4H-SiC [P63mc], Ti on Si's site next to a vacancy of Si, on the hexagonal site of Si and the quasi-cubic site of Si, net spin 3 μB at charge -1 and 2 μB at charge -2
functional: HISS
remark: the same atoms are lower as another defect; the spin is unsure; such values missed their lab check
photon energy of vertical emission on electron capture at charge -1, if radiative: 0.76 eV
Franck-Condon photoionization energy for electron release from charge -2: 1.60 eV
vertical emission energy for radiative capture of a hole by the defect in charge state -2: 2.08 eV
E_abs for hole photoemission to the valence band from q = -1 (vertical): 2.92 eV

m-ZrO2, vanadium dopant on a Zr site, total magnetic moment 2 μB for q = -1 and 3 μB for q = -2
functional: DD-r2SCAN
remark: the host also self-traps holes; such values missed their lab check
vertical emission energy for radiative capture of a hole by the defect in charge state -2: 3.67 eV
E_abs for hole photoemission to the valence band from q = -1 (vertical): 5.88 eV

sapphire (Al2O3), As(Al), total magnetic moment 0 μB for q = +2 and 1 μB for q = +1
functional: r2SCAN
remark: one charge is never the lowest (negative U); such energies were too low in their lab check
photon energy of vertical emission on electron capture at charge +2, if radiative: 2.05 eV
Franck-Condon photoionization energy for electron release from charge +1: 5.92 eV
vertical emission energy for radiative capture of a hole by the defect in charge state +1: 1.23 eV
E_abs for hole photoemission to the valence band from q = +2 (vertical): 5.10 eV

Si-I, (Bi(Si) + Si(i)) complex, overall spin moment 0 μB when the defect charge is +1, 1 μB when it is 0, metastable arrangement when it is +1
functional: r2SCAN
remark: it has rearranged away from the named sites; such energies were too low in their lab check
photon energy of vertical emission on electron capture at charge +1, if radiative: 0.65 eV
Franck-Condon photoionization energy for electron release from charge 0: 0.72 eV
vertical emission energy for radiative capture of a hole by the defect in charge state 0: 0.05 eV
E_abs for hole photoemission to the valence band from q = +1 (vertical): 0.12 eV

HfZrO4 [Pc], Fe(Hf), total magnetic moment 5 μB for q = -1 and 4 μB for q = -2
functional: HSE06
remark: such energies were too low in their lab check
photon energy of vertical emission on electron capture at charge -1, if radiative: 1.27 eV
Franck-Condon photoionization energy for electron release from charge -2: 3.23 eV

baddeleyite-type HfO2, (V(O) + H(i)) complex, O site surrounded by 3 Hf atoms averaging 2.08 Å away, m_tot(q = +1) = 0 μB, m_tot(q = 0) = 1 μB
functional: r2SCAN
remark: one charge is never the lowest (negative U); the host also self-traps holes; such energies were too low in their lab check
vertical emission energy for radiative capture of a hole by the defect in charge state 0: 3.58 eV

low quartz (SiO2), (Zr(Si) + V(O)) complex, overall spin moment 0 μB when the defect charge is +2, 1 μB when it is +1, metastable arrangement when it is +2
functional: DD-r2SCAN
remark: one charge is never the lowest (negative U); such values missed their lab check
photon energy of vertical emission on electron capture at charge +2, if radiative: 4.27 eV
Franck-Condon photoionization energy for electron release from charge +1: 9.68 eV
vertical emission energy for radiative capture of a hole by the defect in charge state +1: 0.90 eV
E_abs for hole photoemission to the valence band from q = +2 (vertical): 6.31 eV

cubic diamond (C), (O(C) + V(C)) complex, total magnetic moment 2 μB for q = 0 and 3 μB for q = -1
functional: DD-r2SCAN
remark: the spin is unsure; such values missed their lab check
photon energy of vertical emission on electron capture at charge 0, if radiative: 1.17 eV
Franck-Condon photoionization energy for electron release from charge -1: 3.62 eV
vertical emission energy for radiative capture of a hole by the defect in charge state -1: 1.97 eV
E_abs for hole photoemission to the valence band from q = 0 (vertical): 4.41 eV

anatase (TiO2), Fe(Ti), total magnetic moment 5 μB for q = -1 and 4 μB for q = -2
functional: HISS
remark: the host also self-traps holes; such values missed their lab check
vertical emission energy for radiative capture of a hole by the defect in charge state -2: 3.12 eV

diamond-cubic Ge [Fd-3m], P on Ge's site next to a vacancy of Ge, net spin 1 μB at charge 0 and 0 μB at charge -1
functional: DD-r2SCAN
remark: the spin is unsure; depends on the cell's size; such values missed their lab check
photon energy of vertical emission on electron capture at charge 0, if radiative: 0.44 eV
Franck-Condon photoionization energy for electron release from charge -1: 0.60 eV
vertical emission energy for radiative capture of a hole by the defect in charge state -1: 0.10 eV
E_abs for hole photoemission to the valence band from q = 0 (vertical): 0.26 eV

bixbyite Y2O3, Zr(Y), Y sublattice position coordinated by 6 O atoms, mean separation 2.28 Å, total spin magnetization 1 μB (charge state 0), 0 μB (charge state -1), metastable state of the 0 defect
functional: HSE06
remark: the host also self-traps holes; such energies were too low in their lab check
vertical emission energy for radiative capture of a hole by the defect in charge state -1: 4.09 eV

monoclinic Ga2O3, (H(i) + O(i)) complex, total magnetic moment 0 μB for q = +1 and 1 μB for q = 0
functional: DD-r2SCAN
remark: a lower electronic state was found; one charge is never the lowest (negative U); the host also self-traps holes; such values missed their lab check
vertical emission energy for radiative capture of a hole by the defect in charge state 0: 0.18 eV

sinoite (Si2N2O), Cu(Si), total magnetic moment 3 μB for q = 0 and 2 μB for q = -1
functional: r2SCAN
remark: such energies were too low in their lab check
photon energy of vertical emission on electron capture at charge 0, if radiative: 4.09 eV
Franck-Condon photoionization energy for electron release from charge -1: 5.24 eV
vertical emission energy for radiative capture of a hole by the defect in charge state -1: 0.39 eV
E_abs for hole photoemission to the valence band from q = 0 (vertical): 1.53 eV

ZB GaAs, W(i), total magnetic moment 3 μB for q = +3 and 2 μB for q = +2
functional: DD-r2SCAN
remark: such values missed their lab check
photon energy of vertical emission on electron capture at charge +3, if radiative: 1.16 eV
E_abs for hole photoemission to the valence band from q = +3 (vertical): 0.19 eV

wurtzite AlN [P63mc], Ga on Al's site next to a vacancy of N, net spin 0 μB at charge +3 and 1 μB at charge +2
functional: r2SCAN
remark: such energies were too low in their lab check
photon energy of vertical emission on electron capture at charge +3, if radiative: 3.58 eV
E_abs for hole photoemission to the valence band from q = +3 (vertical): 1.33 eV